First-principles data

1. C<sub>18</sub>H<sub>10</sub>Cl<sub>2</sub> [P-1], at 4 GPa: r²SCAN+D3(BJ) (remark: doubtful: two programs disagree under rVV10) hole mass (harmonic mean over directions) 1.901 m_e